{"compound": "OH-terminated amorphous TiO2 (4.1 OH nm⁻²)", "system": "reaction EtOH → OEt* + H* (by O-H scission; EtOH = ethanol), lateral cell area 1.46 nm², under 10 Pa of gas", "method": "transition-state theory on optB88-vdW//r2SCAN+rVV10", "remark": "r2SCAN+rVV10 missed its lab check on sticking probabilities; one patch of a glass that a learned potential made; the saddle may be that of another motion; with estimated vibrations", "log10 of the rate constant of the reaction from the adsorbed state in s⁻¹ (250 °C)": 9.1}
{"compound": "gas-phase ion-pair formation e⁻ + SiH3(vinyl) → SiH2(vinyl)⁺ + H⁻ + e⁻", "method": "r2SCAN-D4//ωB97X-D3(BJ)", "remark": "not checked against measurements", "thermochemical threshold energy at 0 K [eV]": 10.26}
{"compound": "gas-phase DEA reaction TiCl(NH2) + e⁻ → Ti(NH2)⁻ + Cl", "method": "B2GP-PLYP-D3(BJ)//ωB97X-D3(BJ)", "remark": "not checked against measurements", "thermochemical threshold energy at 0 K [eV]": 4.42}
{"compound": "amorphous In-Zn oxide (In:Zn = 1:5)", "system": "Zn atom (bonded to 4 O; 2.71 Å from the defect) at interstitial H (charge -1; as a hydroxyl; nearest metals Zn at 2.3 Å, Zn at 2.3 Å, Zn at 2.6 Å, Zn at 2.7 Å and Zn at 2.9 Å)", "method": "LAK on r2SCAN geometries", "remark": "such values missed their lab check; a learned potential made the glass; it may ionize in a larger cell; metals trap two of the electrons, and in HSE06 such forms are almost never as stable as charge +1", "quadrupole coupling C_Q of ⁶⁷Zn [MHz]": -17.8}
{"compound": "corner-site Si–N bond hydrolysis of SiH-NH in the Si4(NH)6 cage (cluster representing silicon nitride, H substituents on the other corners, water as solvent, H3PO4 as promoter)", "system": "1 M etchant, 3 more waters treated explicitly, associative channel", "method": "PBE0-D3(BJ)/SMD//B3LYP-D4", "remark": "this method missed its lab check; no saddle was found, so a constrained structure stands in for it", "Gibbs energy of the first transition state relative to the separated reactants (Si-O forms, 25 °C) [kJ/mol]": 2.9}
{"compound": "wurtzite ZnO", "space_group": "P63mc", "system": "vacancy of Zn next to interstitial H, charge -1, Cs symmetry, local vibrational mode: the highest of 5 found about its light atoms, mainly a stretch of O-H", "method": "RPBE at r2SCAN's lattice", "remark": "further local modes may be missing", "harmonic wavenumber [cm-1]": 3358}
{"compound": "the first transition state in the aqueous cleavage of the Si-O bond of Si(OH)2-O in the ring Si(OH)2O(SiH2O)4 (a cluster model of SiO2) by water", "system": "3 further explicit waters, in pure water, associative path; at this point: Si-O forms", "method": "B3LYP-D4/C-PCM", "Si-O distance (bond to the leaving group) [Å]": 1.694, "magnitude of the imaginary frequency [cm-1]": 91, "Si-O distance (forming bond) [Å]": 2.196, "angle between the forming bond and the bond to the leaving group [degrees]": 177}
{"compound": "reaction HMe-amd* → Me-amd* + H* on Ni(111)", "system": "HMe-amd: N,N'-dimethylacetamidine, Me-amd: N,N'-dimethylacetamidinate", "method": "harmonic transition-state theory on RPBE//rev-vdW-DF2", "log10 of the backward rate constant in s⁻¹ (300 °C, per site at unit coverages)": 6.8, "log10 of the reaction probability per collision from the gas (300 °C)": -8.9}
{"compound": "the reaction MoF* + H* → Mo* + HF* on Si-terminated tetragonal MoSi2(112)", "method": "optB88-vdW//rev-vdW-DF2", "remark": "the same calculation in rev-vdW-DF2 missed its lab check; the saddle is only one stage's, and another may be higher; DFT didn't follow the whole path; the top lies below the separated reactants or products", "activation barrier from the separately adsorbed reactants [eV]": 2.10}
{"compound": "gallium zinc oxide (amorphous, 2 Ga per 1 Zn)", "system": "Zn atom (bonded to 4 O; to 3 O without the defect; 3.26 Å from the defect) at an O vacancy (charge 0; the missing O was bonded to 1 Ga and 2 Zn; nearest metals Zn at 1.3 Å, Ga at 1.8 Å, Zn at 2.8 Å, Ga at 3.0 Å and Zn at 3.1 Å)", "method": "HSE06 on r2SCAN geometries", "remark": "such values missed their lab check; a learned potential made the glass; includes a lasting rearrangement of the glass", "quadrupole coupling C_Q of ⁶⁷Zn [MHz]": 18.9}
{"compound": "gas-phase reaction TaF4(OiPr) → TaF3(OiPr) + F", "method": "a collision-limit estimate on ωB97M-V//PBE0-D3(BJ)", "remark": "not checked against measurements", "log10 of an upper bound on the high-pressure rate constant in s⁻¹ (200 °C)": -46.9, "log10 of an upper bound on the high-pressure rate constant in s⁻¹ (300 °C)": -35.7, "log10 of an upper bound on the high-pressure rate constant in s⁻¹ (400 °C)": -27.8}
{"compound": "Sc-substituted AlN in the zinc blende structure, with a Sc cation site fraction of 16.7%", "system": "relaxed lattice parameters and positions (zero stress), one Al40Sc8N48 SQS, no configurational averaging", "method": "HSE06 on r2SCAN+rVV10 geometries", "remark": "not checked against measurements", "highest filled level relative to the wurtzite phase's (aligned at the anions) [eV]": -0.19, "lowest empty level relative to the wurtzite phase's (aligned at the anions) [eV]": -0.71}
{"compound": "one added water molecule (whole or as two hydroxyls) in amorphous In-Ga oxide (In:Ga = 1:2)", "system": "at a site beside a void where it rests at charge 0 as two hydroxyls, with O bonded to In at 2.20 Å, In at 2.42 Å, In at 2.51 Å, and O bonded to Ga at 1.94 Å, Ga at 2.00 Å, Fermi level at the conduction band minimum, against water vapour", "method": "r²SCAN", "remark": "a learned potential made the glass; not checked against measurements, and a related check on crystals missed; without dispersion; one site in one model", "formation energy (charge 0) [eV]": -0.45}
{"compound": "silver", "space_group": "Fm-3m, #225", "method": "r²SCAN", "remark": "not checked against measurements", "bulk ballistic conductance per area at 300 K (along [1-10]) [×10¹⁵ S/m²]": 0.907}
{"compound": "single Cu adatom on the Ta(110) surface alloy with 25 at.% Al in the outermost layer", "method": "r2SCAN+rVV10", "remark": "the added element's arrangement is assumed", "distance to the nearest Ta atom (at the easiest hop's saddle) [Å]": 2.51, "height above the clean surface's outermost atom (at the easiest hop's saddle) [Å]": 1.93, "Bader charge (at the easiest hop's saddle) [e]": -0.41, "magnitude of its Hirshfeld spin moment (at the easiest hop's saddle) [μB]": 0.00}
{"compound": "amorphous Si3N4 with 4.3×10¹⁴ cm⁻² NH2 and 4.3×10¹⁴ cm⁻² NH", "system": "bis(ethylcyclopentadienyl)ruthenium adsorbed on a full inhibitor layer of 2,2,6,6-tetramethyl-3,5-heptanedione (enol) (bound by Hthd + NH2* → C11H19O2* + NH3; 1.7 per nm²), surface cell area 1.16 nm²", "method": "optB88-vdW//r2SCAN+rVV10", "remark": "not checked against measurements; one patch of a glass that a learned potential made; the slab has a lower form", "molecular adsorption energy (negative if bound) [eV]": -1.08}
{"compound": "short-circuited NiAl/BaTiO3/NiAl (001) heterostructure with Ni-terminated NiAl and with BaTiO3 in the tetragonal P4mm phase", "system": "16 cation planes thick, ending in TiO2 below and BaO above, CsCl-type NiAl strained to fit the film, abrupt single-domain model, polarized toward the top interface", "method": "LDA on r2SCAN+rVV10 geometries", "remark": "not checked against measurements; a band edge is near the Fermi level in r2SCAN+rVV10, so carriers may spill into the film", "out-of-plane electric field in the film (negative if it opposes the polarization) [MV/cm]": -0.2}
{"compound": "benzotriazole adsorbed on bare RuAl(110)", "system": "coverage 1.00 per nm², intact", "method": "r2SCAN+rVV10", "net Bader charge on the adsorbate [e]": -0.88, "work function change on adsorption [eV]": -0.84}
{"compound": "an isolated pair of neutral Pd and Cs atoms", "system": "lowest electronic state found, relative to the separate atoms", "method": "scalar-relativistic PBE0", "remark": "not checked against measurements", "interaction energy (2.4 Å apart) [eV]": -1.392}
{"compound": "Si–Hg pair (neutral atoms, isolated)", "system": "spin-polarized (unrestricted), lowest state found", "method": "scalar-relativistic r2SCAN", "net number of unpaired spins (1.2 Å apart)": 2, "net number of unpaired spins (1.3 Å apart)": 2, "net number of unpaired spins (1.4 Å apart)": 2, "net number of unpaired spins (1.5 Å apart)": 2, "net number of unpaired spins (1.6 Å apart)": 2, "net number of unpaired spins (1.8 Å apart)": 2}
{"compound": "splitting of the germanium–oxygen bond in Ge(OH)3-OH by the joint action of HF and the H3O⁺ cation in water", "system": "1 M pre-complexed etchant, +3 explicit H2O, associative route", "method": "ωB97M-V/SMD//B3LYP-D4", "remark": "this method missed its lab check; the change with temperature is unreliable", "Gibbs energy barrier at 80 °C (largest rise from the reactants or any minimum reached first) [kJ/mol]": 48.1, "log10 of the Eyring rate per bond in s⁻¹ (80 °C, 1 mol/L of preassociated etchant)": 5.7}
{"compound": "interstitial H atom at the TiN(111)/Al3Sc(111) coincidence interface with N termination on the TiN side", "system": "Γ = 1/0.87 atoms/nm², 1:4 interface supercell, twisted by 0°, TiN lattice strained -3.4% and -3.4%", "method": "r²SCAN", "remark": "not checked against measurements; an idealized interface, with no sites tried inside the TiN; the conductor would break within itself first", "free-surface segregation energy from an interstitial site in bulk Al3Sc (negative if bound) (solute on the Al3Sc fracture surface) [eV]": -1.25}
{"compound": "gaseous WOCl⁺", "system": "triplet, cation of: chlorooxotungsten", "method": "PBE0-D3(BJ)//ωB97X-D3(BJ)", "remark": "the singlet is spin-contaminated, so the true gap is probably about twice this", "electronic energy of the singlet relative to the triplet [eV]": 0.34}
{"compound": "vapor-phase oxidative addition (OA) step Co(CO)2(NO) + HI → CoHI(CO)2(NO)", "method": "PBE0-D3(BJ)//ωB97X-D3(BJ)", "remark": "the same calculation in ωB97M-V missed its lab check on transition metals' reaction enthalpies; spin-contaminated; the path may end in a higher isomer of the product", "reaction enthalpy at 298 K [kJ/mol]": -61.0}
{"compound": "gaseous TiF", "system": "name: titanium monofluoride", "method": "ωB97M-V//ωB97X-D3(BJ)", "Ti 4s share of the extra electron's orbital in the relaxed anion [%]": 80, "share of the extra electron's orbital in the relaxed anion that lies outside the free atoms' occupied shells [%]": 16, "root-mean-square radius of the extra electron's orbital in the relaxed anion [Å]": 2.6}
{"compound": "C6H6 adsorbed on Ir(111)", "method": "optB88-vdW//rev-vdW-DF2", "remark": "the same calculation in rev-vdW-DF2 missed its lab check on binding energies", "harmonic free energy of adsorption at 10 Pa (200 °C) [eV]": -0.69, "harmonic free energy of adsorption at 10 Pa (300 °C) [eV]": -0.41, "harmonic free energy of adsorption at 10 Pa (400 °C) [eV]": -0.13}
{"compound": "gas-phase reaction As(OEt)3 + NH3 → As(NH2)(OEt)2 + EtOH", "method": "r2SCAN-D4//PBE0-D3(BJ)", "remark": "not checked against measurements; the barrier from the reactants' complex may be much higher", "activation enthalpy at 298 K (one step, from separated reactants) [kJ/mol]": 76.3}
{"compound": "Mo(CO)6 adsorbed on hydroxylated bixbyite Y2O3(111), with 3.1 bridging OH per nm²", "system": "coverage 0.52 per nm², intact", "method": "r2SCAN+rVV10", "remark": "a bond of the surface opens", "shortest bond from adsorbate O to surface Y [Å]": 2.35, "shortest bond from adsorbate C to surface O [Å]": 1.26, "largest change in Mo-C bond length on adsorption [Å]": 0.210, "largest change in C-O bond length on adsorption [Å]": 0.207}
{"compound": "low quartz (silica)", "system": "Au incorporated on the Si sublattice, charge -2, spin 1/2, about C1 symmetry, nucleus: O with 1 Si at 1.57 Å and 1 Au at 1.97 Å, 1.97 Å from the atom with the most spin, the lower in isotropic coupling's size of 2 such", "method": "r2SCAN on HSE06 geometries", "quadrupole coupling eQVzz/h of ¹⁷O [MHz]": -4.75, "net spin on the atom (in its Voronoi cell) [electrons]": 0.064}
{"compound": "an extra O atom in amorphous Ru70Ta30", "system": "mean over cells, without zero-point energy", "method": "r²SCAN", "remark": "not checked against measurements; for H in metallic glasses such barriers are mostly above the measured ones; a learned potential made the glass", "activation energy of permeation (per atom, from triplet O2 gas) [eV]": -0.79}
{"compound": "the aqueous cleavage of the B-O bond of B(OH)F-OSi(OH)3 (a cluster model of borosilicate glass) by water", "system": "3 further explicit waters, in pure water, associative path", "method": "r2SCAN-D4/SMD//B3LYP-D4", "remark": "this method missed its lab check; the change with temperature is unreliable", "log10 of the Eyring rate per bond in s⁻¹ (80 °C, in pure water)": 7.8, "log10 of the Eyring rate per bond in s⁻¹ (160 °C, in pure water)": 7.1}
{"compound": "amorphous HfO2 with 6.7 OH per nm²", "system": "pyridine adsorbed, 1.19 nm² cell", "method": "transition-state theory on HSE06-D3(BJ)//r2SCAN+rVV10", "remark": "not checked against measurements; one patch of a glass that a learned potential made", "Arrhenius activation energy of molecular desorption (250 °C) [eV]": 1.36, "log10 of the rate constant of molecular desorption in s⁻¹ (150 °C)": 0.9, "log10 of the rate constant of molecular desorption in s⁻¹ (250 °C)": 4.0, "log10 of the rate constant of molecular desorption in s⁻¹ (350 °C)": 6.1, "log10 of the rate constant of molecular desorption in s⁻¹ (450 °C)": 7.5}